First-principles data

## Na3Ca2TaSe6 in C2/m
r2SCAN+rVV10 results
5d-projected electron count per Ta site in the occupied bands: 3.4
4p-projected electron count per Se site in the occupied bands: 5.0
barycentre of the filled part of the Se 4p band referenced to the valence band edge E_v: -1.84 eV